Task: estimate the DFT (PBEsol) result for Mn2Fe2PdNi3 (110) (P4/mmm) (5.6 Å thick film).
Answer: density of states within about 0.2 eV of the Fermi energy 0.874 states/eV per atom, spin polarization ratio near the Fermi energy -41.80 % and largest local magnetic moment (spin contribution) 3.806 Bohr magnetons

Task: estimate the r2SCAN meta-GGA result for Pt4Au (I4/m).
Answer: density of states within about 0.2 eV of the Fermi energy 1.317 states/eV per atom

Task: estimate the r2SCAN+SOC result for Sc3AgIn2 (110) (P4/mmm) (4.7 Å thick film).
Answer: density of states within about 0.2 eV of the Fermi energy 1.175 states/eV per atom

Task: estimate the r2SCAN meta-GGA result for Zr2Ti2N3 (001) (C2/m) (10.2 Å thick film).
Answer: density of states within about 0.2 eV of the Fermi energy 0.543 states/eV per atom

Task: estimate the DFT (PBEsol) result for Mn2NiAl3 (P4/mmm).
Answer: density of states within about 0.2 eV of the Fermi energy 0.494 states/eV per atom, spin polarization ratio near the Fermi energy -29.51 % and largest local magnetic moment (spin contribution) 2.162 Bohr magnetons

Q: What does HSE06 hybrid DFT give for MoNiAu2 (110) (P4mm) (5.8 Å thick film)?
A: The density of states within about 0.2 eV of the Fermi energy is 0.640 states/eV per atom.

Q: What does HISS give for Cu3Si2 (10-11) (R-3m) (4.6 Å thick film) (remark: doubtful)?
A: The density of states within about 0.2 eV of the Fermi energy is 0.209 states/eV per atom.

Q: What does r2SCAN meta-GGA give for WTiSiC3 (11-20) (P3m1) (7.9 Å thick film)?
A: The density of states within about 0.2 eV of the Fermi energy is 0.296 states/eV per atom.

Q: What does DFT (PBEsol) give for the (0001) surface of AuAl (P63/mcm) (4.8 Å film) (remark: doubtful)?
A: The density of states within about 0.2 eV of the Fermi energy is 0.388 states/eV per atom.

Task: estimate the DFT (PBEsol) result for a (10-11) film of Mo2O3 (about 10 Å thick).
Answer: density of states within about 0.2 eV of the Fermi energy 0.358 states/eV per atom

Q: What does TM give for Sc2RuIr (110) (Fm-3m) (6.7 Å thick film)?
A: The density of states within about 0.2 eV of the Fermi energy is 0.980 states/eV per atom.

Task: estimate the r2SCAN meta-GGA result for TaSe4 (110) (P4/mcc) (8.3 Å thick film) (remark: doubtful).
Answer: density of states within about 0.2 eV of the Fermi energy 0.333 states/eV per atom